Calculated properties

A free-standing 0.67 nm thick (0001) film of Re in P63/mmc (3 atomic layers) was studied in r2SCAN, where its g(EF), electronic density of states per atom at the Fermi level equals 1.26 states/(eV atom).